Simulation summary

Bi2FeSbO8 (Cmmm) was studied in r²SCAN+U, where its cell volume per atom equals 13.2 A^3/atom. O5S2Sc2Ti2 (I4/mmm) was studied in r²SCAN with spin–orbit coupling, where its r2SCAN+SOC band gap equals 0.81 eV. Within r²SCAN, Sr3Zn4Ga2 (C2/m) is found to have a cell volume per atom of 24.1 A^3/atom. Cs2O6PdPt3 (R-3m) was studied in r²SCAN, where its principal EFG component Vzz at the Cs site equals -16.7 ×10²¹ V/m², its ηQ(Cs) equals 0.00, its magnitude of CQ(Cs) equals 1.39 MHz, its highest NQR transition frequency for Cs equals 0.297 MHz, its principal EFG component Vzz at the O site equals -5.76 ×10²¹ V/m² and its ηQ(O) equals 0.44.